Within PBEsol, the tetragonal HfZnGa2 (211) surface (P4/mmm, tetragonal) is found to have a vacuum work function of 4.12 eV. The (103) surface of ZrWCo (Imma) was studied in r2SCAN, where its vacuum work function equals 4.16 eV. the tetragonal Mo5GeB2 (001) surface (I4/mcm, tetragonal) was studied in r2SCAN, where its vacuum work function equals 4.51 eV. The (001) surface of Lu5Pb3Ge (C2/m) was studied in r2SCAN, where its vacuum work function equals 3.54 eV. the hexagonal Zr3Nb2Ge3 (10-11) surface (P63/mcm, hexagonal) was studied in r2SCAN, where its vacuum work function equals 3.52 eV. the orthorhombic Ti2GeSi3 (130) surface (C2221, orthorhombic) was studied in r2SCAN, where its vacuum work function equals 4.14 eV. Within r2SCAN, the tetragonal Nb4VC5 (001) surface (I4/m, tetragonal) is found to have a vacuum work function of 3.76 eV. Within r2SCAN+rVV10, the orthorhombic La4RuN5 (001) surface (Immm, orthorhombic) is found to have a vacuum work function of 2.69 eV. the orthorhombic LiThSb2 (010) surface (Pbcm, orthorhombic) was studied in r2SCAN+rVV10, where its vacuum work function equals 4.15 eV. Within r2SCAN+U, the (201) surface of Pt2TiO6 (C2/m) is found to have a vacuum work function of 6.59 eV. the orthorhombic Ta10Ga5GeC2 (031) surface (Pmma, orthorhombic) was studied in r2SCAN, where its vacuum work function equals 4.65 eV. Within r2SCAN, the (131) surface of ScTi2Ru3 (Cmmm) is found to have a vacuum work function of 4.26 eV. Within r2SCAN, the tetragonal KCu2Te2 (103) surface (I4/mmm, tetragonal) is found to have a vacuum work function of 4.47 eV. Within r2SCAN, the (311) surface of LiGa2Al (P4/mmm) is found to have a vacuum work function of 4.07 eV. The (210) face of tetragonal IrO2 (iridium(IV) oxide) (P42/mnm, tetragonal) was studied in r2SCAN, where its vacuum work function equals 5.73 eV. Within PBEsol, the trigonal Y3N2S (01-12) surface (P-3m1, trigonal) is found to have a vacuum work function of 2.10 eV.